trigonal ordered HfSe0.5Te1.5 [P3m1, no. 156], on the lattice of Mo2SeTe3 / r²SCAN+rVV10 / N(E) within ~0.2 eV of EF: 0.687 states/eV per atom
kochkarite (PbBi4Te7), at 4 GPa / B3LYP (remark: doubtful: the step to a band edge, which was taken from another method's bands, may not hold here) / computed lowest direct bandgap: 0.954 eV; vs lab value: PbBi4Te7 (P-3m1) at ambient pressure: band gap = 0.2 eV